First-principles data

Compound  Symmetry  Method  Result
Sr3BiP  Pm-3m  r2SCAN+rVV10 shifted to the HSE06 gap  n∞ 3.41; ion-clamped dielectric constant 11.7; 589 nm refractive index 3.52; direct optical absorption onset E_onset at 1 μm⁻¹ 0.51 eV; calculated optical absorption onset relative to Eg 0.12 eV; direct optical absorption onset E_onset at 10 μm⁻¹ 1.38 eV
Na3Tl3SnCl8  R-3m  r2SCAN+rVV10 shifted to the HSE06 gap  n∞ 1.91; ion-clamped dielectric constant 3.63; 589 nm refractive index 1.97; double refraction at long wavelengths 0.035; birefringence Δn at 589 nm 0.039; V-number 21
C8H12S2  Cmce  r2SCAN+rVV10 shifted to the HSE06 gap  n∞ 1.83; ion-clamped dielectric constant 3.35; 589 nm refractive index 1.87; double refraction at long wavelengths 0.260; birefringence Δn at 589 nm 0.299; V-number 30
K3LaGe2O7  P63/mmc  r2SCAN shifted to the HSE06 gap  n∞ 1.63; ion-clamped dielectric constant 2.67; 589 nm refractive index 1.65; double refraction at long wavelengths 0.004; birefringence Δn at 589 nm 0.004; V-number 45
C3H5N7O2  Cc  r2SCAN+rVV10 shifted to the HSE06 gap  n∞ 1.76; ion-clamped dielectric constant 3.09; 589 nm refractive index 1.80; double refraction at long wavelengths 0.435; birefringence Δn at 589 nm 0.475; V-number 27
Li2InSbBr6  R-3  r2SCAN+rVV10 shifted to the HSE06 gap  n∞ 2.19; ion-clamped dielectric constant 4.78; 589 nm refractive index 2.39; double refraction at long wavelengths 0.054; birefringence Δn at 589 nm 0.078; direct optical absorption onset E_onset at 1 μm⁻¹ 2.55 eV
CsSrHgF6  Imma  r2SCAN shifted to the HSE06 gap  n∞ 1.67; ion-clamped dielectric constant 2.80; 589 nm refractive index 2.01; double refraction at long wavelengths 0.325; birefringence Δn at 589 nm 0.850; direct optical absorption onset E_onset at 1 μm⁻¹ 2.27 eV
FeUSe3  Cmcm  r2SCAN shifted to the HSE06 gap  n∞ 3.53; ion-clamped dielectric constant 12.5; 589 nm refractive index 4.10; double refraction at long wavelengths 0.224; birefringence Δn at 589 nm 0.644; direct optical absorption onset E_onset at 1 μm⁻¹ 1.42 eV